Calculated properties

[r²SCAN+rVV10] MnCl3 in R-3m, rhombohedral: theoretical density = 2.37 g/cm³, energy relative to the most stable decomposition products = 127 meV atom⁻¹, cohesive energy of the solid = 3.14 eV per atom, electronic DOS g(E_F) = 0.17 per eV per atom
[HSEsol] Rb2SbCl6 in I41/amd, tetragonal: calculated minimum direct band gap = 0.96 eV, theoretical density = 3.14 g/cm³, energy relative to the most stable decomposition products = -1 meV atom⁻¹
[r²SCAN+U] LiAlCr4O8 in F-43m: volume = 9.8 Å^3/atom
[r²SCAN+rVV10] Li2MgRuSi in R3m: theoretical density = 3.94 g/cm³, energy relative to the most stable decomposition products = 59 meV atom⁻¹, cohesive energy of the solid = 3.57 eV per atom, electronic DOS g(E_F) = 0.32 per eV per atom
[G₀W₀@r²SCAN] Na3RhH4 in I4/mmm: offset of the lowest direct bandgap above the fundamental bandgap in one-shot GW before excitonic corrections = 0.02 eV
[DFT-r2SCAN] CsCl-type AuGd: formation energy from the elements = -0.84 eV per atom
[DFT-r2SCAN] Eu2C6SF in P3m1: magnetic moment = 1.37 μB/atom
[DFT-r2SCAN] V2TiGe3Sb3 in P4/nmm, tetragonal: maximum local magnetic moment = 0.35 μ_B, saturation magnetization = 0.02 T, absolute DOS spin polarization at E_F = 11 %, energy by which FM order is favored over the best competing order = -3 meV per magnetic atom
[r²SCAN+U] VMgLiF7 in C2, monoclinic: formation energy from the elements = -3.31 eV per atom
[r²SCAN+U+rVV10] Mn2PbO4 in P21/m, monoclinic: maximum local magnetic moment = 3.34 μ_B, saturation magnetization = 0.00 T, energy by which FM order is favored over the best competing order = -24 meV per magnetic atom
[DFT-r2SCAN] CrNaH4 in P21, monoclinic: theoretical density = 2.23 g/cm³, cohesive energy of the solid = 2.40 eV per atom
[r²SCAN+D4] P4S5 in P1: formation energy from the elements = -0.17 eV per atom; vs observed: P4S5 (P21): formation enthalpy -72.8 kcal/mol (298 K)
[r²SCAN+rVV10] CoNi2KO6 in Cm, monoclinic: elastic shear modulus = 40 GPa, E-modulus = 104 GPa
[PBE0] Al2Li3Na3F12 in Ia-3d, cubic: calculated minimum direct band gap = 10.35 eV, theoretical density = 2.75 g/cm³, energy relative to the most stable decomposition products = -19 meV atom⁻¹; vs observed: density 2.774 g/cm³
[rev-vdW-DF2] Zr2C in P-3m1, trigonal: volume = 17.1 Å^3/atom
[DFT-r2SCAN] NiCoCa2Ge4 in P21/m, monoclinic: theoretical density = 5.58 g/cm³, energy relative to the most stable decomposition products = 19 meV atom⁻¹, cohesive energy of the solid = 4.13 eV per atom, electronic DOS g(E_F) = 0.47 per eV per atom